CsZnAlF6 (space group Imma) by r2SCAN -> electron density of states mass 0.51 m_e, effective density of conduction states at 300 K 9.2e+18 per cm³, distance to the next conduction band 2.52 eV, hole mass 3.0 m_e, hole density of states mass 3.9 m_e, effective density of valence states at 300 K 1.9e+20 per cm³
K6Na2MnW6O24·12H2O (space group R-3m) by r²SCAN+U -> electron density of states mass 15 m_e, effective density of conduction states at 300 K 1.5e+21 per cm³, distance to the next conduction band of its spin 0.00 eV, distance to the conduction bottom of the other spin 0.74 eV, hole mass 13 m_e, hole density of states mass 4.1 m_e
Mg6 O8 Si1 (space group Fm-3m) by r2SCAN -> electron density of states mass 0.40 m_e, effective density of conduction states at 300 K 6.2e+18 per cm³, distance to the next conduction band 3.33 eV, hole mass 3.6 m_e, hole density of states mass 14 m_e, effective density of valence states at 300 K 1.3e+21 per cm³
Ca1 Fe2 O4 (space group Cmcm) by r²SCAN+U -> electron density of states mass 4.2 m_e, effective density of conduction states at 300 K 2.2e+20 per cm³, distance to the next conduction band of its spin 0.00 eV, hole mass 2.6 m_e, hole density of states mass 6.3 m_e, effective density of valence states at 300 K 4e+20 per cm³